First-principles data

We ran r2SCAN+rVV10 on the reaction O-H* + Ta(OEt)5 → O-Ta(OEt)4* + EtOH (first ligand exchange) on α-cristobalite SiO2(101) slab with 4.9 single Si–OH groups per square nanometer of surface (in-plane supercell area of 1.63 nm²) (remark: this method missed its lab check on barriers) and found that its activation barrier (from the adsorbed state) is 0.01 eV, its transition-state energy (relative to the separated reactants) is -1.66 eV and its reverse barrier (from the adsorbed products) is 0.43 eV.
When the reaction Si3H8(g) → Si2H5* + SiH3* (dissociative adsorption; Si2H5 goes to the Ge rest atom and SiH3 to the Ge adatom) at an adatom and the nearest rest atom (bare Ge and bare Ge) on clean Ge(111)-2×2 adatom surface (A = 1.66 nm² per surface cell) is calculated with rev-vdW-DF2//r2SCAN+rVV10 (remark: r2SCAN+rVV10 missed its lab check on barriers), the activation barrier (from the adsorbed state) is 0.80 eV, the transition-state energy (relative to the separated reactants) is 0.34 eV, the reverse barrier is 1.44 eV and the overall barrier (largest rise from any state to a later one) is 0.80 eV.
When the etch step (*N)SiF3 + Cl2(g) → *NCl + SiClF3(g) (Cl2 breaking the last Si-N back bond; once the site has reacted with 2 HF; the site also has a dative bond) on β-Si3N4(0001) with 6.0 NH2 and 6.0 NH per nm² (1.50 nm² cell) is calculated with rev-vdW-DF2//r2SCAN+rVV10 (remark: r2SCAN+rVV10 missed its lab check on barriers; a higher saddle may lie on the way; a lower path may exist; other bonds change too; the reference surface relaxed to a lower form), the activation barrier (from the adsorbed state) is 1.07 eV, the transition-state energy (relative to the separated reactants) is 0.70 eV and the overall barrier (largest rise from any state to a later one, desorption included) is 1.07 eV.
We ran rev-vdW-DF2//r2SCAN+rVV10 on the etch step Cl(g) → Cl (on its neighbour Si), with none of the surface's bonds parted (the first reaction of Cl• near the Si-Si back bond of (*Si)2SiF2; once the site has reacted with 1 F2) on Si(100)-(2×1), with one F on each dimer atom (1.18 nm² cell) (remark: r2SCAN+rVV10 missed its lab check on barriers; a barrierless path may exist; a lower path may exist; another bond may react more easily; its electronic state is in doubt; semilocal DFT tends to lower or remove radicals' barriers; the etchant has already bound at the start; the path was followed in a higher electronic state; the saddle may be that of another motion) and found that its activation barrier (from the start of the path) is 0.06 eV.